Simulation summary

Ge2ON2 (space group Cc) by HSE06 => calculated least direct gap 3.26 eV, calculated band gap with spin-orbit coupling 3.23 eV
LaScB6H24 (space group Fm-3) by r2SCANh => calculated least direct gap 5.30 eV, density 1.35 g/cm³, energy above competing phases -1 meV/atom
YIF8 (space group P-1) by r2SCAN+rVV10 => calculated least direct gap 5.11 eV
SeI2O6 (space group C2/c) by HSE06 => calculated least direct gap 3.25 eV
Ag2Be2SnS5 (space group C2) by r2SCAN+rVV10 => calculated least direct gap 0.94 eV
K2NiC25NPF10 (space group P1) by HSE06 => calculated least direct gap 0.33 eV
Gd3Y13O24 (gadolinium yttrium oxide) (space group P1) by HSE06 => calculated least direct gap 5.54 eV
FeAlRh2O6 (iron aluminum rhodium oxide) (space group Pmma) by r2SCAN+U => calculated least direct gap 1.36 eV
V2MoO7 (vanadium molybdenum oxide) (space group P21) by r2SCAN+U+rVV10 => calculated least direct gap 0.44 eV
Li2TcI6 (lithium technetium iodide) (space group P-31m) by HSE06 => calculated least direct gap 1.36 eV
FeInIrS5 (iron indium iridium sulfide) (space group P2/m) by r2SCAN+rVV10 => calculated least direct gap 0.55 eV
CuScSiS4 (space group I-4) by HSE06 => calculated least direct gap 3.17 eV